Calculated properties

cubic Mn$_2$PdSi (331) surface (space group Fm-3m) by r²SCAN → surface energy 1.34 J/m2
FeRu (space group Pm-3m), (210) surface by r²SCAN → work function 4.28 eV
monoclinic ScV$_2$O$_6$ (space group Cm), start: r²SCAN+U by DFT (r2SCAN+U) → band gap of the r2SCAN+U run from which G0W0 starts 0.62 eV
Pr2Cd3Sb4 (space group Pm), no spin by r2SCAN+rVV10 → density 6.58 g/cm³, states at Fermi level 0.014 per eV per atom
tetragonal ZrSnF$_8$ (space group P4$_2$/m) by r²SCAN → formation energy -3.30 eV/atom
hexagonal Sc$_2$MnAlBi (space group P-6m2) by r2SCAN+rVV10 → density 5.68 g/cm³, energy above competing phases 151 meV/atom, cohesive energy 4.08 eV/atom, states at Fermi level 0.40 per eV per atom
hexagonal Ba$_5$TeS$_4$ (space group P6$_3$/mmc) by derived from the RPA on formation and cohesion (on r2SCAN's orbitals) → heat of formation per weight by the RPA 2.395 kJ/g
tetragonal FeNi$_3$ (space group I4/mmm) by r²SCAN → shear modulus 96 GPa, Young's modulus 251 GPa
FeF3 (space group P6/mmm) by r2SCAN+U → density 3.01 g/cm³, energy above competing phases 19 meV/atom; vs expt.: FeF3 (R-3c): density = 3.5 g/cm³
trigonal Lu$_2$CuFeO$_5$ (space group P31m) by r2SCAN+U → gain of a spin spiral over the lowest collinear order 0.0 meV per magnetic atom, angle from collinear of the spiral's nearest spins that turn 0.00 °, twist of the spin spiral 0 ° per nm
Ti5Co2AgC5 (space group Pmma) by PBEsol → shear modulus 128 GPa, Young's modulus 320 GPa
triclinic Ca$_3$(O$_3$)(SeO$_3$)$_3$ (space group P1) by r²SCAN → volume 15.4 Å³/atom
Y8Si (space group P-62m) by r²SCAN → largest atomic moment 0.08 μB, magnetisation 0.00 T, size of the spin polarisation at Fermi level 0.00 %, lead of parallel spins over the best other order -7 meV per magnetic atom
orthorhombic Ca$_3$Sc (space group Pbcm) by r²SCAN → net magnetic moment 0.16 μB/atom
PdSe2I6 (space group P-1) by optB86b-vdW → formation energy -0.06 eV/atom
monoclinic Ru$_3$O$_4$ (space group P2/m) by r²SCAN → formation energy -0.95 eV/atom